{"formula": "diffusion of the Ni self-interstitial along the coincidence interface of Si-terminated NiSi2(111) with Ta-terminated WC-type TaN(0001)", "case": "lattices matched 7:12 by surface cells, in-plane rotation 10.9°, TaN lattice strained to fit by -1% and -1%", "xc": "PBEsol", "remark": "the same calculation in r2SCAN missed its lab check; an idealized interface", "segregation energy from the same defect in bulk NiSi2 (negative if bound) [eV]": -1.72}
{"formula": "diffusion of the Si self-interstitial along the Σ3 (111)[1-10] symmetric tilt grain boundary in fluorite NiSi2", "xc": "RPBE", "remark": "not checked against measurements; the defect's lowest form includes an antisite, and might come apart", "segregation energy from the same defect in bulk NiSi2 (negative if bound) [eV]": -3.29}
{"formula": "diffusion of the Si self-interstitial along the coincidence interface of Si-terminated NiSi2(111) with Si-terminated 3C-SiC(111)", "case": "lattices matched 9:13 by surface cells, in-plane rotation 13.9°, SiC lattice strained to fit by 2.9% and 2.9%", "xc": "r2SCAN", "remark": "this method missed its lab check; an idealized interface; the defect's lowest form includes an antisite, and might come apart", "segregation energy from the same defect in bulk NiSi2 (negative if bound) [eV]": -2.71}